Simulation summary

CaPd4In2Sn (R-3m) was studied in r2SCAN (remark: metallic, and in good metals electrons carry most of the heat), where its Pugh ratio (K/G) equals 3.84, its vl equals 3.88 km/s, its transverse acoustic velocity equals 1.71 km/s, its average sound velocity equals 1.93 km/s, its ΘD equals 217 K and its theoretical minimum κL equals 0.58 W/(m·K).